Simulation summary

## LaZnRhGe2 (I-4m2), (100) surface, 6.2 Å film
PBEsol results
surface formation energy: 1.38 J/m²

## Ag2YLa (Fm-3m), (110) face, 7.8 Å film
r²SCAN results
surface formation energy: 0.94 J/m²